Simulation summary

r2SCAN predicts that orthorhombic SnRh2Sc6 (space group Immm) has an average volume per atom of 21.3 Å3/atom.